DFT results

## the reaction Ir(acac)2* + O* → Ir(acac)* + CH3C(O)2CHC(CH3)O* on Ir(111), acac: acetylacetonate
harmonic transition-state theory on RPBE//rev-vdW-DF2 results
remark: the saddle is only one stage's, and another may be higher; a lower path, on which other bonds change too, may exist; a much lower path may exist; DFT didn't follow the whole path
log10 of the forward rate constant in s⁻¹ (200 °C, per site at unit coverages): -14.1
log10 of the forward rate constant in s⁻¹ (300 °C, per site at unit coverages): -9.3
log10 of the forward rate constant in s⁻¹ (400 °C, per site at unit coverages): -5.9
log10 of the backward rate constant in s⁻¹ (300 °C, per site at unit coverages): -12.2

## rutile-based superlattice of TiO2 and HfO2 layered parallel to the (101) plane, alternating 1 and 1 cation planes, zero stress, space group Pc, ideal rutile axes
r2SCAN+rVV10 results
remark: not checked against measurements
lattice constant a: 4.694 Å
lattice constant b: 4.725 Å
lattice constant c: 3.094 Å
volume per formula unit: 34.31 Å³
largest deviation of a cell angle from 90°: 0.4 degrees

## parallel bilayer heterostructure with the top CdBr2 layer translated over the bottom InSe layer from AbbA BcA to AbbA CaB stacking, site letters run upward, cations lowercase and anions uppercase, layers constrained to equal in-plane lattice constants
LDA results
remark: not checked against measurements; the LDA lacks long-range dispersion
interlayer binding energy (in AbbA BcA stacking): 8.48 meV/Å²

## low quartz (SiO2), substitutional C impurity at the O site paired with a substitutional P impurity at the Si site (CO–PSi), charge +1, C1 symmetry, atom: the defect's C, with 1 P and 1 Si as neighbours
PBEsol at r2SCAN's lattice results
single-atom (Einstein) wavenumber (stiffest axis, with all other atoms held): 1011 cm-1

## 8-formula-unit CaTiO3 perovskite supercell with 2 La substituted for Ca and 2 Al for Ti, one special quasirandom structure, stress-free, space group P1, pseudo-cubic axes ordered a ≤ b ≤ c
LDA results
remark: not checked against measurements; the perovskite cell's tilts and polarity may come from its cation order
mean bond angle at the anions that join octahedra: 157.2 degrees
largest deviation of a cell angle from 90°: 0.3 degrees

## zincblende BP, substitutional W impurity at the B site (WB), -1 charge state, 1 × 10²⁰ defects per cm³, excluding phonon scattering by free carriers
r2SCAN + T-matrix and Boltzmann transport results
remark: this method missed its lab check on dopants that give free carriers
mean phonon-defect scattering rate from the mass change alone (1.5 THz): 1.5 ns⁻¹
mean phonon-defect scattering rate from the mass change alone (2 THz): 6.7 ns⁻¹
mean phonon-defect scattering rate from the mass change alone (3 THz): 150 ns⁻¹
mean phonon-defect scattering rate from the mass change alone (4 THz): 660 ns⁻¹
mean phonon-defect scattering rate from the mass change alone (6 THz): 78 ns⁻¹
mean phonon-defect scattering rate from the mass change alone (8 THz): 69 ns⁻¹

## In-Ga-Zn oxide (amorphous, 1:3:6 metal atomic ratio), In atom (bonded to 6 O at 2.12 to 2.36 Å), quenched structure 3, no defects
HSE06 on r2SCAN geometries results
remark: such values missed their lab check, which had only other elements; a learned potential made the glass
quadrupole coupling C_Q of ¹¹⁵In: -189 MHz

## adlayer of atomic Ru on Ru/Si-terminated CsCl-type RuSi(110), 0.97 nm² surface supercell
optB88-vdW//rev-vdW-DF2 results
remark: not checked against measurements; the surface itself rearranges; lies above a mixture of thinner and denser layers in rev-vdW-DF2; the program warned about an electronic state
mean formation energy per adsorbate (10.3 per nm², against Ru(s)): 1.03 eV